DFT results

compound; symmetry; case; measured; theory; remark; result
orthorhombic strontium magnesium oxide Sr2Mg3O5; Immm; uniaxially strained by +0.8% along [001]; -; r²SCAN; -; average volume per atom 13.0 Å3/atom
zinc-blende ZnSe; F-43m; -; band gap = 2.7 eV (zincblende, 298 K); revPBE0; -; theoretical band gap 3.18 eV
rhombohedral In7P2As2Sb3; R3m; -; -; r²SCAN; -; softest optical mode frequency at q = 0 (negative if unstable) 22.92 cm⁻¹
HfTiSe4; Pmn21; on the lattice of HfTiS4; -; GGA-PBEsol; -; density of states N(E) averaged over approximately E_F ± 0.4 eV 0.366 states/eV per atom
wolframite-type GaNbO4; -; -; -; vdW-DF2; -; θ_D^el 523.1 K
ScInSe2; P63/mmc; -1% biaxial strain in the (0001) plane; -; r²SCAN; without LO-TO splitting; highest Γ-point phonon frequency 301 cm⁻¹
MoSeTe; R3m; -3% biaxial strain in the (0001) plane; -; rev-vdW-DF2; -; perpendicular strain ε_⊥ along the (0001) normal 2.033 %
hexagonal zinc cobalt germanide ZnCo3Ge2; P6/mmm; -; -; MACE-MPA-0 (machine-learned potential); -; ΔH_f -0.17 eV per atom
monoclinic KGaGeSe2S2; C2; -; -; GGA-PBEsol; -; "longitudinal sound velocity v_l (polycrystalline) 3.161 km/s; speed of sound (shear waves, polycrystal) 1.790 km/s; θ_D^el 196.9 K"
trigonal BeZn3Se3Te; P3m1; -; -; HSE06; -; theoretical lowest direct band-gap energy E_dir 1.725 eV
tetragonal VMo3Cu4Al4 intermetallic; I4mm; under an applied pressure of 4 GPa; -; LDA; -; theoretical band gap 0.00 eV
Ba2MgCrO6; I4/mmm; on the lattice of Sr2MgCrO6; -; r²SCAN; without LO-TO splitting; highest Γ-point phonon frequency 793 cm⁻¹
tetragonal Mg2AuCu intermetallic; P4/mmm; -; -; PET-OMAD-S (machine-learned potential); -; softest optical mode frequency at q = 0 (negative if unstable) 49.77 cm⁻¹
monoclinic potassium thorium tin sulfide K2ThSnS4; P2/m; -; -; B1WC; -; theoretical band gap 2.18 eV
3R-InSe; -; under an applied pressure of 6 GPa; InSe (rhombohedral, R3m) at ambient pressure: band gap = 1.32 eV (indirect); revM06; -; theoretical band gap 2.76 eV
PtAu3Al8; Pm-3m; -; -; GGA-PBEsol; -; ΔH_f -0.56 eV per atom
tetragonal CuIn3P2Te2; P-4m2; -; -; r²SCAN; -; "softest optical mode frequency at q = 0 (negative if unstable) 44.18 cm⁻¹; average κ_L at 300 K 11.21 W/mK; lattice thermal conductivity κ_⊥ (normal to c) at 300 K 12.94 W/mK; phonon thermal conductivity along the c-axis at 300 K 7.773 W/mK; directionally averaged lattice thermal conductivity at 300 K without isotope scattering 11.40 W/mK"
tetragonal cesium beryllium phosphide CsBe4P3; P4/mmm; -; -; GGA-PBEsol; -; average volume per atom 16.5 Å3/atom
HgHfF6; R-3; -; -; r²SCAN; doubtful: it relaxed to a cell whose proportions differ from the given one's by over 8%; softest optical mode frequency at q = 0 (negative if unstable) 76.07 cm⁻¹
BaZnInGa2; Imm2; -; -; r2SCAN-L; doubtful: it includes the strain energy of another functional's geometry; ΔH_f -0.43 eV per atom
cubic ZnPd2Cu intermetallic; Fm-3m; (110) biaxial strain, ε = -0.8%; -; CHGNet 0.3.0 (machine-learned potential); without LO-TO splitting; highest Γ-point phonon frequency 157 cm⁻¹
rhombohedral tin cadmium zinc telluride Sn2Cd2ZnTe5; R3m; -; -; r2SCAN+D3(BJ)-ATM; -; electron band mass 0.65 m0
rhombohedral Si5C3; R3m; uniaxially strained by +2% along [0001]; -; HSE12s; -; average volume per atom 12.2 Å3/atom
trigonal Al2Ga2Sb3As; P3m1; -; -; SCAN+rVV10; doubtful: the cell isn't fully relaxed; ΔH_f -0.22 eV per atom